Crystal, System, Theory, Remark, "Core-level C 1s binding-energy shift (relative to C bonded to 3 H and C in gaseous GaMe2(OiPr), a mean over 2 such atoms) [eV]"
α-cristobalite SiO2(101) with 4.9 single silanols per nm², "C atom (bonded to 3 H and C; one of 2 alike) of intact adsorbed GaMe2(OiPr), coverage 0.61 per nm²", HSE06 ΔSCF on r2SCAN+rVV10 geometries, not checked against measurements, -0.09